Calculated properties

When the Hf6C3N2O (100) surface (space group C2/m) (20.5 Å thick layer) is calculated with HSE06 (remark: doubtful: it includes the strain energy of another functional's geometry), the surface energy per unit area is 2.04 J/m².

We ran HSE06 on Au substituting for Ag in Ag2HgSnS2Se2 (space group C2) (12.5% Au) and found that its theoretical largest eigenvalue gap in the neighborhood of the Fermi level is 0.916 eV and its theoretical highest occupied to lowest unoccupied eigenvalue gap is 0.916 eV.

When the Ba2AlSiP (010) surface (space group P21/m) (17.3 Å thick layer) is calculated with HSE06, the E_vac − E_VBM is 3.15 eV.

We ran HLE17 on ditantalum pentoxide (Ta2O5) (space group C2/m) and found that its theoretical E_gap is 3.31 eV. In experiments on Ta2O5 (phase not stated), the band gap is 4.2 eV (300 K).

When GaAl2AsSb2 (space group Cm) is calculated with PET-OMat-S (machine-learned potential), the bulk modulus is 52 GPa.

When Zr5In (space group Cmmm) is calculated with HSE06 (remark: doubtful: it includes the strain energy of another functional's geometry), the ΔEf is -0.15 eV/atom.

We ran GGA-PBEsol on InMnTiS3 (space group Cmcm) (remark: not the ground state) and found that its average DOS within approximately ±0.4 eV of the Fermi level is 0.551 states/eV per atom, its spin polarization P close to the Fermi level is -31.45 % and its highest spin moment of any atom is 2.678 μ_B.

When P on the C site (PC) (site 1 of 2) in Ti5C4O (space group R-3m) (substituted fraction x = 1/16) is calculated with HISS, the average DOS within approximately ±0.4 eV of the Fermi level is 0.245 states/eV per atom.